1. gas-phase reaction Hf(CH3O)(MeCp)2(CH3) + cyclo[OSiH2OSiH2] → Hf(OSiH2OSiH2OCH3)(MeCp)2(CH3), second reactant: a molecular model of a siloxane ring of two Si; surface modeled: silica: PBE0-D3(BJ)//ωB97X-D3(BJ) (remark: not checked against measurements) H(products) − H(reactants) at 298 K -163.4 kJ mol⁻¹
2. gas-phase reaction Ru(C2H5)Cp(CO)2 → RuHCp(CO)2 + C2H4: optB88-vdW//PBE0-D3(BJ) (remark: not checked against measurements) 298 K enthalpy of reaction 65.0 kJ mol⁻¹